Simulation summary

Within HSE06-D3(BJ)//r2SCAN+rVV10, the etch step (*O)2SiF2 + HF(g) + HF(g) → (*O)SiF3 + *OH + HF(g) (HF breaking the Si-O back bond, with a second HF as the proton's relay; once the site has reacted with 2 HF) on bare α-quartz SiO2(0001) closed by siloxane bridges (1.44 nm² supercell) (remark: not checked against measurements; a better way to the gas may need less) is found to have an E_des of the gaseous product of 0.33 eV.